Computed values

crystal	system	functional	remark	log10 of the net rate per site in s⁻¹ at 150 °C, ignoring competing reactions	log10 of the net rate per site in s⁻¹ at 250 °C, ignoring competing reactions	log10 of the net rate per site in s⁻¹ at 350 °C, ignoring competing reactions
amorphous HfO2 with 6.7 OH/nm²	reaction [C8H17S]* + Hf(NMe2)4 → NMe2* + [C8H17S]Hf(NMe2)3 (Hf(NMe2)4 = tetrakis(dimethylamido)hafnium) at a full inhibitor layer of 1-octanethiol (bound by OctSH + OH* → C8H17S* + H2O; 4.2 per nm²), 1.19 nm² supercell, gas pressure 10 Pa	transition-state theory on rev-vdW-DF2//r2SCAN+rVV10	not checked against measurements; a higher saddle may lie on the way; from a constrained structure, not a true saddle; one patch of a glass that a learned potential made; the separated products may be too high; with estimated vibrations	-39.6	-33.5	-29.3